OH-terminated amorphous SiO$_{2}$ (4.1 OH nm⁻²), methoxytrimethylsilane adsorbed, supercell area 1.45 nm², p$_{gas}$ = 10 Pa; transition-state theory on rev-vdW-DF2//r2SCAN+rVV10 (remark: not checked against measurements; one patch of a glass that a learned potential made; the slab has a lower form); log10 of the equilibrium fractional coverage of the molecular (non-dissociated) precursor state at 250 °C, ignoring its reactions: -5.4